Calculated properties

## wurtzite GaN in P63mc, O on N's site next to a vacancy of Ga, charge 0, spin 1, about Cs symmetry, nucleus: Ga with 4 N at 1.92 to 1.95 Å, 1.92 Å from the atom with the most spin, mean of 2 alike, the lower in isotropic coupling's size of 2 such
r²SCAN on HSE06 geometries results
remark: the ground state is unsure; the isotropic part lacks core polarization; in a test radical the isotropic part was over 25% off the all-electron value
⁶⁹Ga isotropic hyperfine coupling: -50.7 MHz
⁶⁹Ga anisotropic hyperfine parameter b (A∥ = a + 2b): 0.45 MHz